Computed values

orthorhombic In2Ga3PAs4 (space group Imm2) was studied in HSEsol, where its calculated smallest direct gap equals 0.850 eV and its harmonic average of the effective mass of holes over crystal directions equals 0.118 m_e. Within OFR2, orthorhombic TiCu2Ni3 (space group Imm2) is found to have a formation energy from the elements of -0.14 eV per atom.